According to r2SCAN meta-GGA, the (100) face of ZrCoGe (P4/nmm) (3.8 Å thick) has an average nearest-neighbor distance of 2.391 Å, a separation of the film's two opposite outermost atomic planes of 2.440 Å and a shortest interatomic distance of 2.342 Å.